Simulation summary

At the r2SCAN+rVV10//rev-vdW-DF2 level, the reaction AlH(CH3)2* → AlH(CH3)* + CH3* on Al/Ni-terminated NiAl(110) precovered with 7.5 CH3 per nm² (0.94 nm² cell) (remark: the same calculation in rev-vdW-DF2 missed its lab check on clean surfaces' barriers; the layer rearranges into a lower form than its reference; the barrier may be far too high, as the path may not begin at the reactant's lowest pose; counts from the reactant's rearranged layer; the top may be too high, as its layer is in a higher form than the reactant's) shows a reverse activation barrier from the separately adsorbed products of 1.22 eV. At the HISS level, W on Ga's site near the interface of amorphous Al2O3 on amorphous InGa3Zn2O8 (0.6 Å into the amorphous InGa3Zn2O8 from interface 1, at a site bonded to 4 O, Fermi level at the VBM of amorphous InGa3Zn2O8, against bcc W and α-Ga) (remark: one site in one model; includes a wider rearrangement of the stack; not converged with the cell's size; a hybrid's energy for a metal is a doubtful reference; not checked against measurements) shows a formation energy (charge +2) of -6.12 eV.